PET-OMAD-S (machine-learned potential) gives ordered Zr$_{0.5}$Ti$_{0.5}$O$_{2}$ [Cm] (+1.6% uniaxial strain along [010]) an energy relative to the unstrained cell of 1.832 meV/atom and a uniaxial stress, positive in tension of 2.807 GPa.

rigid-ion Morse (force field) predicts that ordered Mg$_{0.75}$Zn$_{0.25}$O [R$\bar{3}$m] (+1% uniaxial strain along [11-20], other dimensions held) has an energy relative to the unstrained cell of 0.900 meV/atom and a uniaxial stress, positive in tension of 3.031 GPa.

MEAM (force field) predicts that wurtzite AlN [P63mc] (+0.75% biaxial strain in the (0001) plane) has an energy relative to the unstrained cell of 1.283 meV/atom and a mean in-plane stress, positive in tension of 2.577 GPa.

SevenNet-l3i5 (machine-learned potential) predicts that InAlPAs [Pmm2] (-4.5% biaxial strain in the (001) plane, other dimensions held) has an energy relative to the unstrained cell of 47.46 meV/atom and a mean in-plane stress, positive in tension of -7.379 GPa.

DFT (PBE) gives Ru$_{4}$Ge$_{3}$C [R3] (+1.5% uniaxial strain along [0001], other dimensions held) an energy relative to the unstrained cell of 2.920 meV/atom and a uniaxial stress, positive in tension of 4.546 GPa.

DFT (PBEsol) predicts that TiCdPAs [R3m] (+2% biaxial strain in the (0001) plane, other dimensions held) has an energy relative to the unstrained cell of 8.378 meV/atom and a mean in-plane stress, positive in tension of 3.011 GPa.

rigid-ion Morse (force field) gives cubic strontium titanate [Pm$\bar{3}$m] (-3% uniaxial strain along [111]) an energy relative to the unstrained cell of 10.63 meV/atom and a uniaxial stress, positive in tension of -9.441 GPa.

DFT (PBEsol) gives iron monoboride (FeB) [Pnma] (+2% biaxial strain in the (010) plane, other dimensions held) (remark: doubtful) an energy relative to the unstrained cell of 12.59 meV/atom.

MEAM (force field) predicts that CoFe$_{6}$Mn [P4/mmm] (-1.5% biaxial strain in the (001) plane) has an energy relative to the unstrained cell of 3.002 meV/atom and a mean in-plane stress, positive in tension of -2.623 GPa.

DFT (PBE) predicts that willemite-II silicon nitride [I$\bar{4}$3d] (+1.5% uniaxial strain along [001]) has an energy relative to the unstrained cell of 1.646 meV/atom and a uniaxial stress, positive in tension of 3.633 GPa.

r²SCAN+SOC gives an isolated sheet of GeBi$_{2}$Te$_{4}$ (+2% biaxial strain in its plane) an energy relative to the unstrained cell of 5.795 meV/atom and a mean in-plane stress, positive in tension of 1.923 N/m.

PET-OMat-S (machine-learned potential) gives a sheet of ZrSeTe (+0.8% uniaxial strain in its plane, at right angles to a shortest lattice vector) an energy relative to the unstrained cell of 0.378 meV/atom and a uniaxial stress, positive in tension of 0.345 N/m.

MACE-MPA-0 (machine-learned potential) predicts that RuZrGe$_{2}$Si$_{2}$ [C2] (-2% uniaxial strain along [010]) has an energy relative to the unstrained cell of 2.602 meV/atom and a uniaxial stress, positive in tension of -2.769 GPa.

DFT-LDA gives Ga2InAl2N5 [R3m] (+1% biaxial strain in the (0001) plane) an energy relative to the unstrained cell of 3.287 meV/atom and a mean in-plane stress, positive in tension of 5.759 GPa.

PET-OMAD-S (machine-learned potential) predicts that cubic double perovskite TaBiBa$_{2}$O$_{6}$ (+1.6% biaxial strain in the (001) plane, other dimensions held) has an energy relative to the unstrained cell of 7.908 meV/atom and a mean in-plane stress, positive in tension of 4.773 GPa.

PET-OMAD-S (machine-learned potential) predicts that GaIn3O6 [Cm] (+1.6% biaxial strain in the (001) plane) has an energy relative to the unstrained cell of 2.682 meV/atom and a mean in-plane stress, positive in tension of 1.950 GPa.

GFN1-xTB (tight binding) gives zinc-blende gallium nitride (-1.2% biaxial strain in the (110) plane) an energy relative to the unstrained cell of 2.368 meV/atom and a mean in-plane stress, positive in tension of -2.486 GPa.

PET-OMat-S (machine-learned potential) predicts that an isolated sheet of antimony trisulfide (Sb$_{2}$S$_{3}$) (+1% biaxial strain in its plane) has an energy relative to the unstrained cell of 1.334 meV/atom and a mean in-plane stress, positive in tension of 0.785 N/m.

rigid-ion Morse (force field) gives Sn3SiO8 [Immm] (+2.25% biaxial strain in the (001) plane) an energy relative to the unstrained cell of 14.91 meV/atom and a mean in-plane stress, positive in tension of 9.198 GPa.

MACE-MPA-0 (machine-learned potential) gives Al$_{2}$NiRu [P4/mmm] (+1.5% shear strain between [100] and [001]) an energy relative to the unstrained cell of 0.912 meV/atom and a shear stress of 1.511 GPa.

MACE-MPA-0 (machine-learned potential) gives β-ferrous sulfate (+1% uniaxial strain along [001]) an energy relative to the unstrained cell of 0.227 meV/atom and a uniaxial stress, positive in tension of 0.581 GPa.

DFT (PBE) predicts that HfSn2 [P6222] (-1.2% biaxial strain in the (0001) plane) (remark: doubtful) has an energy relative to the unstrained cell of 4.512 meV/atom.

PET-MAD-S 1.6 (machine-learned potential) predicts that Al2PAs [P3m1] (+3.6% biaxial strain in the (0001) plane) has an energy relative to the unstrained cell of 29.16 meV/atom and a mean in-plane stress, positive in tension of 5.662 GPa.

SevenNet-0 (machine-learned potential) predicts that an isolated sheet of ordered In$_{0.5}$Ga$_{0.5}$S$_{0.5}$Se$_{0.5}$ (+0.75% biaxial strain in its plane) has an energy relative to the unstrained cell of 0.750 meV/atom and a mean in-plane stress, positive in tension of 0.487 N/m.